Computed values

zinc-blende SiGe, phosphorus-phosphorus pair (PGe–PSi), an ordered alloy, charge +1, spin 1/2, about C3v symmetry, nucleus: Si with 4 Ge at 2.40 Å, 7.95 Å from the atom with the most spin, mean of 3 alike by DFT-HSE06 (remark: the isotropic part lacks core polarization) → isotropic HFCC of ²⁹Si -18.2 MHz, anisotropic ²⁹Si hyperfine constant b (A∥ = a + 2b) -1.37 MHz
SiICH3* dissociation to CH3* + SiI* on Mo5Si3(110)-Si by RPBE//rev-vdW-DF2 (remark: not checked against measurements) → reaction energy for separately adsorbed reactants and products 0.34 eV
bond cleavage in HCHO* to yield HCO* and H* on Ru(0001) with an acetylacetonate adlayer of 2.5 ligands nm⁻², 1.59 nm² cell, acac: acetylacetonate by r2SCAN+rVV10//rev-vdW-DF2 (remark: the same calculation in rev-vdW-DF2 missed its lab check on clean surfaces' barriers; the clean surface's cell may differ in width) → E_TS(covered) − E_TS(clean), both relative to the gas phase 0.47 eV
amorphous InGaZnO4, O atom (neighbours Ga at 1.82 Å (which has 4 O), Zn at 1.97 Å (4 O), In at 2.12 Å (5 O); 4.28 Å from the defect) at an O vacancy holding one H (charge 0; as H on metal; the missing O was bonded to 1 In, 2 Ga and 1 Zn; nearest metals Ga at 1.8 Å, Zn at 2.1 Å, In at 2.3 Å, Ga at 2.4 Å and In at 3.3 Å) by LAK on r2SCAN geometries (remark: not checked against measurements; a learned potential made the glass; it may ionize in a larger cell; this form is never the stable one in HSE06) → ¹⁷O isotropic hyperfine coupling constant -58.9 MHz, smallest-magnitude principal value of the ¹⁷O hyperfine tensor -49.6 MHz, intermediate-magnitude principal component of the oxygen-17 hyperfine interaction -50.0 MHz, largest-magnitude principal value of the ¹⁷O hyperfine tensor -77.1 MHz
pristine (010) face of beta-Ga2O3, band of the antisymmetric Mo-O stretch of O bonded to Ga and Mo (mixed with the Ga-O stretch of O bonded to Ga and Mo; one mode per cell) at the reacting site after the step MoO2Cl2 → MoO2Cl* + Cl*, cell area 1.4 nm² by DFT-PBEsol (remark: such values missed their lab check in r2SCAN+rVV10; other bonds also changed, which the equation doesn't show; the product may have lower forms) → harmonic vibrational wavenumber ν̃ 818 cm-1
β-ZrF4(100) with one extra ZrF4 unit, reaction Zr* + 4 F* + 4 HNMe2(g) → Zr(NMe2)4(g) + 4 HF(g) at the added Zr atom (originally bonded to 6 F), 1.54 nm² surface cell by RPBE//r2SCAN+rVV10 (remark: r2SCAN+rVV10 missed its lab check on which materials etch) → overall reaction energy per atom removed 5.13 eV
H2O2/F⁻ oxidation of the Ge-Ge bond in Ge(GeH3)2(OH)-GeH3, a cluster model of germanium, in water, +3 explicit H2O, [preassociated etchant] = 1 M, stepwise oxidation by LC-ωPBE-D3(BJ)/SMD//B3LYP-D4 (remark: this method missed its lab check; the change with temperature is unreliable; ωB97M-V's barriers for Ge and SiGe are far above those from measured etch rates) → common logarithm of the transition-state theory (TST) rate per bond per second with 1 molar pre-associated etchant at 80 °C -11.0
pristine monoclinic HfO2(001), surface Hf atom (bonded to 5 O, and to C of the adsorbate; 0.8 Å below the adsorbate-free surface's top heavy atom) beside intact adsorbed SiMe4, surface coverage 0.95 nm⁻² by r2SCAN ΔSCF on r2SCAN+rVV10 geometries (remark: its lab check passed, but had no case like this; the surface is metastable, as it has a lower form; its calibration, in a metal, may not carry over; less sure for a transition metal in a compound) → E_B(Hf 4f7/2) (adsorbate-free surface E_vac = 0, calibrated to one experimental line) 22.23 eV
wurtzite AlN in P63mc, No. 186, potassium at the aluminum position (KAl), charge +1, spin 3/2, about C3v symmetry, nucleus: N with 3 Al at 1.82 to 1.83 Å and 1 K at 2.39 Å, 3.78 Å from the atom with the most spin by DFT-HSE06 (remark: a state with opposed spins is lower; the ground state is unsure) → ¹⁴N principal hyperfine coupling constant (smallest in magnitude) -0.20 MHz, intermediate-magnitude principal value of the ¹⁴N hyperfine tensor -0.20 MHz, largest-magnitude principal value of the ¹⁴N hyperfine tensor 1.89 MHz, core-polarization contribution to the ¹⁴N isotropic hyperfine coupling constant -0.65 MHz
reaction HI* → H* + I* on Mo(110) precovered with 1.7 PhEt per nm², 1.75 nm² cell, PhEt: ethylbenzene by RPBE//rev-vdW-DF2 (remark: the search may have missed a lower arrangement of the layer; any barrier to entering the layer is left out; the saddle is mainly another motion than the bond's breaking) → apparent activation energy relative to the gas-phase reactant 0.02 eV
Se-doped Si3Ge (P-4m2, 6.25% of Ge sites substituted, 7.5×10²⁰ cm⁻³), ordered alloy, neutral dopants in a periodic supercell, undoped r2SCAN lattice parameters, without SOC by DFT-r2SCAN (remark: not checked against measurements; its carriers are neither clearly free nor bound) → doping-induced valence band edge shift (aligned at the host cores) -0.100 eV, spectral weight retained by the valence band edge 96 %, Se contribution to the valence band maximum 2.0 %
amorphous oxide of In and Ga in the atomic ratio 1:5, Ga atom (neighbours O at 1.81, 1.84 and 1.87 Å; H at 1.57 Å; nearest metal Ga at 2.94 Å; 1.57 Å from the defect) at interstitial H (charge -1; as H on metal; nearest metals Ga at 1.6 Å, Ga at 2.3 Å, Ga at 2.4 Å, Ga at 2.9 Å and In at 3.2 Å) by LAK on r2SCAN geometries (remark: such values missed their lab check; a learned potential made the glass; usually not the lowest form at this charge) → ⁷¹Ga NMR quadrupolar coupling parameter C_Q -15.5 MHz, η_Q 0.34
N-decorated O vacancy near the interface of amorphous SiO2 on amorphous InGaZnO4 (interface model 2), 0.5 Å deep in a-InGaZnO4, measured from interface 2 by DFT-HSE06 (remark: one site in one model; a metastable level; the glass itself may hold the carrier; includes a wider rearrangement of the stack; this method missed its lab check) → Fermi level above the amorphous InGaZnO4 VBM at which charge states +4 and +3 have equal formation energy 1.74 eV
amorphous oxide of Ga and Zn in the atomic ratio 2:1, O atom (bonded to 2 Ga and 1 Zn at 1.89 to 1.90 Å), non-defective cell, melt-quench realization 8 by HSE06 on r2SCAN geometries (remark: such values missed their lab check; a learned potential made the glass) → oxygen-17 quadrupolar coupling C_Q 5.67 MHz
Si2Cl6 on the bare GaAs(110) surface, molecular adsorption, coverage 0.74 nm⁻² by ωB97M-V//r2SCAN+rVV10 (remark: the same calculation in r2SCAN+rVV10 missed its lab check; at best metastable, as a reacted form is lower in r2SCAN+rVV10) → adsorption energy, defined as E(adsorbate/surface) − E(surface) − E(free adsorbate) -0.79 eV
TiAlN2 in I41/amd, No. 141, Br(i) diffusion, ground state Br on a N site with the N kicked out, highest saddle point for in-plane migration in (001), Br coordinated by 2 Al, 4 N and 3 Ti, host N displaced from lattice sites by DFT-r2SCAN → Br LVM energy (lowest of 3 modes, fixed host) 27 meV, second-lowest of the three local vibrational mode energies of Br (host atoms fixed) 38 meV, highest of the three localised-mode energies of bromine (frozen host) 40 meV
Si–O bond cleavage in Si(OH)F2-OSi(OH)3 (SiO2 cluster model) by two HF molecules in aqueous solution, extra explicit H2O: 3, etchant: 1 mol/L, preassociated, mechanism: associative by ωB97M-V/SMD//B3LYP-D4 (remark: this method missed its lab check; in ωB97M-V/SMD it lies below a neighboring minimum, so is no barrier from that side) → Gibbs free energy of the fourth transition state (H transfer) relative to the separated reactants at 25 °C -10.3 kJ mol⁻¹
SiCl4 adsorbed on Si-terminated TaSi2(10-12) precovered with 6.5 Br per nm², 1.53 nm² cell by optB88-vdW//rev-vdW-DF2 (remark: the same calculation in rev-vdW-DF2 missed its lab check on clean surfaces) → energy of adsorption (negative = exothermic) -0.49 eV, E_ads − E_ads(clean surface), positive if weaker 0.03 eV
RhSi in Pnma, No. 62, random vacancies on the Si sublattice, 12.0 defects per 100 lattice sites, i.e. 24% of the Si sublattice by DFT-PBEsol (remark: the lattice partly rebuilt itself on relaxing; a cell changed shape, which a film might not allow; not fully relaxed) → calculated density 8.49 g/cm^3, volume change relative to the perfect crystal with the same number of lattice sites (uncertainty at least 0.5 percentage points) -10.0 %
atomic H adsorbed on Rh(111) precovered with 1.9 (MeCp) per nm², surface cell area 1.57 nm² by r2SCAN+rVV10//rev-vdW-DF2 (remark: the same calculation in rev-vdW-DF2 missed its lab check on clean surfaces; the slab's lower magnetic state isn't used) → ΔE_f (vs. H2(g)) -0.60 eV
interstitial O near the a-Al2O3/a-In3GaZn2O8 interface, 3.6 Å into the amorphous Al2O3 from interface 1, bonded to 1 Al + 1 In + 1 O at charge +1, bonded to 3 Al at charge -2 by HISS (remark: one site in one model; not converged with the cell's size; its depth differs with its charge; the same calculation in HSE06 missed its lab check) → effective correlation energy U_eff at charge state 0 1.05 eV
interstitial H in the GeO2/Ge(110) interface region, distance to interface 2 = 5.6 Å, in a-GeO2, CN(O) = 1 at q = +1, CN(O) = 1 at q = -1 by HISS (remark: one site in one model; a metastable level in HSE06; its rebonding leaves an atom further out short of a bond; the H stays a proton, with its electrons on the stack's own atoms; the same calculation in HSE06 missed its lab check) → thermodynamic charge-state transition energy (0/-1) from the top of the germanium valence band 0.61 eV
phosphorus occupying an indium lattice site near the interface of Al2O3 on In-terminated InP(001), depth 0.9 Å into InP from interface 1 (top cation-terminated InP(001)/Al2O3 interface), bonded to 2 O and 2 P by HISS (remark: one site in one model; a metastable level in HSE06; a charge may be bound only by the small cell; the same calculation in HSE06 missed its lab check) → defect transition level (+2/+1) above E_V of InP 1.55 eV
RuCl2(CO)3 + 5/3 Al(CH3)3 → RuAl + 2/3 AlCl3 + 5/2 C2H6 + 3 CO, with RuAl solid and all other species gaseous by RPBE//rev-vdW-DF2 (remark: this method missed its lab check, putting depositions too far uphill) → ΔE_elec of reaction -2.58 eV, Gibbs reaction energy at 200 °C, all gases at 1 bar each -4.24 eV, Gibbs reaction energy at 300 °C, all gases at 1 bar each -4.58 eV, Gibbs reaction energy at 400 °C, all gases at 1 bar each -4.91 eV